| Crystal | System | Functional | Remark | Result |
|---|---|---|---|---|
| low-density a-InGaZnO$_{4}$ (ρ = 5.24 g/cm³) | O atom (neighbours Ga at 1.89 Å (which has 4 O), In at 2.03 Å (4 O), Zn at 2.09 Å (4 O); 2.01 Å from the defect) at an O vacancy (charge 0; the missing O was bonded to 1 In, 2 Ga and 1 Zn; nearest metals Zn at 1.7 Å, Ga at 1.8 Å, Ga at 1.9 Å, In at 2.5 Å and Zn at 3.7 Å) | HSE06 on r²SCAN geometries | such values missed their lab check; a learned potential made the glass; the sign means little, as η is near 1 | ¹⁷O C_Q 5.27 MHz; quadrupolar asymmetry 0.95 |
| amorphous In-Zn-O with In:Zn = 1:1 | O atom (bonded to 3 In at 2.05 to 2.12 Å), defect-free, quenched sample 4 | DFT-r2SCAN | such values missed their lab check; a learned potential made the glass | ¹⁷O C_Q 5.42 MHz; quadrupolar asymmetry 0.49 |
| amorphous InGaZnO_x (In/Ga/Zn molar ratio 1/4/1) | O atom (bonded to 1 In and 2 Ga; 1.86 Å from the defect) at an O vacancy holding two H (charge +2; as one H on metal and a hydroxyl; the missing O was bonded to 1 In and 2 Ga; nearest metals Ga at 1.6 Å, Ga at 2.0 Å, In at 2.6 Å, Ga at 3.2 Å and Ga at 3.3 Å) | HSE06 on r²SCAN geometries | such values missed their lab check; a learned potential made the glass | ¹⁷O C_Q 5.14 MHz |
| amorphous InGaZnO_x (In/Ga/Zn molar ratio 2/2/1) | O atom (bonded to 1 In, 2 Ga and 1 Zn at 1.92 to 2.48 Å), defect-free, quenched sample 7 | DFT-r2SCAN | such values missed their lab check; a learned potential made the glass | ¹⁷O C_Q -2.36 MHz; quadrupolar asymmetry 0.78 |